DFT results

* a Si dangling bond (backed by three O) near the interface of SiO2 on Si0.75Ge0.25(110) strained to Si, 4.3 Å into the amorphous SiO2 from interface 2, total charge 0, reaction: Si-H + H2O → Si-OH + H2: HISS (remark: one path at one site in one model; may include a change elsewhere in the stack; not checked against measurements) energy of the initial state relative to the neutral passivated site alone and H2O in the gas 0.49 eV, energy of the transition state relative to the neutral passivated site alone and H2O in the gas 1.51 eV, energy of the final state relative to the neutral passivated site alone and H2O in the gas -0.78 eV
* As dangling bond with mixed Al/Ga/In back bonds (one of each) near the As-terminated In0.5Ga0.5As(001)/Al2O3 interface, 1.1 Å into the In0.5Ga0.5As from interface 1, the upper As-terminated (001) face of In0.5Ga0.5As against Al2O3, total charge 0, reaction: As-H + H2O → As-OH + H2: RPBE (remark: one path at one site in one model; an end point may not be fully relaxed; may include a change elsewhere in the stack; not checked against measurements) energy of the initial state relative to the neutral passivated site alone and H2O in the gas 0.93 eV